First-principles data

amorphous Ta2O5 with 4.7 OH per nm², reaction O-H* + Ru(tmm)(CO)3 → O-Ru(CO)3(tmm·H)* (Ru(tmm)(CO)3 = tricarbonyl(trimethylenemethane)ruthenium) at a full inhibitor layer of acetylacetone (enol) (bound by Hacac + OH* → C5H7O2* + H2O; 3.1 per nm²), 1.27 nm² cell, gas at 10 Pa by transition-state theory on HSE06-D3(BJ)//r2SCAN+rVV10 (remark: not checked against measurements; one patch of a glass that a learned potential made; the slab has a lower form; with estimated vibrations) → activation energy for reaction out of the adsorbed state from the Arrhenius equation at 250 °C 1.85 eV, log10 of the surface reaction rate constant relative to the adsorbed state, k in s⁻¹, T = 250 °C -4.8, log10 of the rate constant of the reverse reaction in s⁻¹ at 250 °C 3.8, log10(forward TOF / s⁻¹) at 250 °C, without the back reaction -12.2
In-Ga-Zn oxide (amorphous, 10:1:1 metal atomic ratio), In atom (with a share of the trapped electrons; neighbours O at 2.11, 2.11, 2.14 and 2.33 Å; nearest metal In at 3.01 Å; 2.08 Å from the defect) at an O vacancy (charge 0; the missing O was bonded to 4 In; nearest metals In at 1.9 Å, In at 2.1 Å, In at 2.3 Å, In at 2.3 Å and In at 3.4 Å) by r2SCAN ΔSCF (remark: not checked against measurements; a learned potential made the glass) → In 3d core-level binding energy shift relative to the In average in the defect-free film -0.14 eV